| Formula | Case | Method | Minimum bond length r_min(Zn–Cl) [angstrom] | Maximum bond length r_max(Zn–Cl) [angstrom] | Zn–O_OH distance [angstrom] | Zn–OH2 bond length [angstrom] |
|---|---|---|---|---|---|---|
| aqueous species ZnCl₂(OH)(H₂O)⁻ | singlet tetrahedral complex | B3LYP-D4/C-PCM with no outer waters | 2.289 | 2.294 | 1.925 | 2.154 |